Computed values

Zr₃O [R32], r2SCAN structure by r2SCAN + Boltzmann transport with a constant mean free path (remark: this method missed its lab check; the bands' parts of the mean Hall coefficient nearly cancel, so unequal scattering could change even its sign; so anisotropic that a polycrystal's value can lie far from the mean) -> ordinary weak-field Hall coefficient at 295 K (negative if electron-like) (field along a) -5.20 ×10⁻¹⁰ m³/C, ordinary weak-field Hall coefficient at 295 K (negative if electron-like) (field along c) 2.37 ×10⁻¹⁰ m³/C, ordinary weak-field Hall coefficient at 295 K (negative if electron-like) (averaged over directions) -2.68 ×10⁻¹⁰ m³/C
bare TiSi₂ (C54) (001), reaction [C6H6N]* + Ru(tmm)(CO)3 → [C6H6N]Ru(tmm)(CO)2* + CO (Ru(tmm)(CO)3 = tricarbonyl(trimethylenemethane)ruthenium) at a full inhibitor layer of aniline (bound by aniline → C6H6N* + H*; 4.5 per nm²), 1.57 nm² cell, gas at 10 Pa by transition-state theory on r2SCAN+rVV10 (remark: not checked against measurements; from a constrained structure, not a true saddle; the final products' energy is unknown; the slab has a lower form; with estimated vibrations) -> log10 of the net rate per site in s⁻¹, ignoring competing reactions (150 °C) -74.2, log10 of the net rate per site in s⁻¹, ignoring competing reactions (250 °C) -60.5, log10 of the net rate per site in s⁻¹, ignoring competing reactions (350 °C) -51.1
amorphous InGaZnO4 (cooled at 3 K/ps), O atom (neighbours Ga at 1.89 Å (which has 5 O), In at 2.17 Å (6 O), In at 2.24 Å (6 O), In at 2.36 Å (6 O)), defect-free, quenched sample 4 by r2SCAN (remark: not checked against measurements; a learned potential made the glass) -> initial-state O 1s binding-energy shift (relative to its element's mean in the defect-free film) 0.19 eV
gas-phase reaction Zn(tBu)Cl → ZnHCl + Me2C=CH2 by ωB97M(2)//PBE0-D3(BJ) (remark: not checked against measurements) -> activation enthalpy at 298 K (one step) 223.7 kJ/mol
SiO₂ (amorphous, dried, strained and exposed Si, free OH: 1.4/nm²), C atom (bonded to 3 H and Si; C-Si 1.84 Å) of intact adsorbed SiMe3(OEt), coverage 0.69 per nm² by r2SCAN+rVV10 (remark: one small patch, and a learned potential made the glass; the surface is metastable, as it has a lower form) -> bond length C-H 1.09 Å, height above the adsorbate-free surface's top heavy atom 0.5 Å
fluorinated m-HfO₂(1̄11) (18.3 F/nm²), one impact of a neutral 15 eV Ar atom, incident along the normal, aimed at a point 0.1 Å from the highest Hf atom, on a line that passes 0.54 Å from F 1.8 Å above the top and 0.10 Å from Hf at the top, slab at 0 K by PBEsol on r2SCAN geometries (remark: not checked against measurements; one trajectory, not a mean) -> lasting energy change (of the relaxed slab and whatever left it, at rest, over the untouched slab and the free projectile) 1.23 eV
beta-Si₃N₄ [P6₃/m], Si-O pair (Si(N)–Oᵢ), in its lowest form at each charge by DD-r2SCAN (remark: not checked against measurements) -> relaxation volume (charge -1, Fermi level at the valence band top) 16.0 Å³, relaxation volume (charge -1, Fermi level at the conduction band bottom) 13.8 Å³, slope of the formation energy with tensile biaxial strain in the (001) plane (charge -1, Fermi level at the valence band top) -311 meV/%, slope of the formation energy with tensile strain under uniaxial stress along [100] (charge -1, Fermi level at the valence band top, minimum over orientations) -113 meV/%, slope of the formation energy with tensile strain under uniaxial stress along [100] (charge -1, Fermi level at the valence band top, maximum over orientations) -75 meV/%
bare (111) face of copper, H2O adsorbed on a full inhibitor layer of aniline (bound by aniline → C6H6N* + ½ H2; 5.4 per nm²), 1.48 nm² cell, gas at 10 Pa by transition-state theory on rev-vdW-DF2//r2SCAN+rVV10 (remark: r2SCAN+rVV10 missed its lab check on layers' densities and losses; the reference surface relaxed to a lower form) -> log10 of the equilibrium fractional coverage by the intact molecule, ignoring reactions (250 °C) -12.7
MoSi₂ [I4/mmm], Na dopant on a Mo site (Na(Mo)), rich limits set by the pure elements or spontaneous vacancies, ignoring other compounds by RPBE on r2SCAN geometries (remark: not checked against measurements; may not be converged with the cell's size) -> solution energy (Mo-rich, Na from bulk Na) 4.74 eV, solution energy (Si-rich, Na from bulk Na) 3.36 eV
wurtzite AlN with Mg on 8.33% of the cation sites and Zr on 8.33% of the cation sites, (0001) film at -3% biaxial strain, one quasi-random Al40Mg4Zr4N48 cell by LDA (remark: not checked against measurements) -> static permittivity perpendicular to c (at fixed strain) 8.71, static permittivity along c (at fixed strain) 10.77
the reaction iPr-dad* → 2 CH3CH(CH3)NCH* on Ni/Si-terminated NiSi(111), iPr-dad: 1,4-diisopropyl-1,4-diazabutadiene by rev-vdW-DF2 (remark: not checked against measurements; the surface itself rearranges) -> reaction energy (each species adsorbed separately) -0.04 eV
N_O in a-In₂O₃, at an O site originally bonded to In at 2.02 Å, In at 2.10 Å, In at 2.16 Å by DD-PBE0 (remark: a learned potential made the glass; not checked against measurements, and a related check on crystals missed; a single hole may be bound too weakly; one site in one model) -> effective correlation energy U 0.61 eV
gas-phase abstraction Ir(EtCp)(chd) + H → Ir(cyclo[C(CHCH3)CHCHCHCH])(chd) + H2, chd: 1,3-cyclohexadiene by r2SCAN-D4//ωB97X-D3(BJ) (remark: the same calculation in ωB97M-V missed its lab check on transition metals' reaction enthalpies) -> reaction enthalpy at 298 K -79.5 kJ/mol
WF₆ adsorbed at the bare (101̄0) facet of GaN, coverage 1.01 per nm², intact by RPBE-D3//r2SCAN+rVV10 (remark: not checked against measurements; partly dissociated, with a bond stretched by over 18%) -> adsorption energy (negative if bound) -1.73 eV
Si–O bond cleavage in the silicon cluster model SiH(SiH₃)₂-OH by HF in aqueous solution, 3 further explicit waters, etchant at 1 mol/L, associative path by DLPNO-CCSD(T)/CBS//B3LYP-D4 plus ωB97M-V/SMD solvation (remark: this method missed its lab check) -> Gibbs energy barrier at 25 °C (largest rise from the reactants or any minimum reached first) 74.7 kJ/mol, log10 of the Eyring rate per bond in s⁻¹ (25 °C, 1 mol/L of etchant) -0.3
gas-phase dissociative electron attachment e⁻ + TiCl3(SMe) → TiCl3⁻ + SMe by ωB97M-V//ωB97X-D3(BJ) (remark: not checked against measurements; unsure, as CCSD(T) disagrees) -> thermochemical threshold energy at 0 K 0.25 eV